Simulation summary

With DFT (r2SCAN), we obtain for the Nb-Ru-Cu-Al compound NbRuCuAl (Pmmm) a cell parameter a of 3.097 Å, a cell length b of 4.249 Å and a c-axis length of 4.402 Å.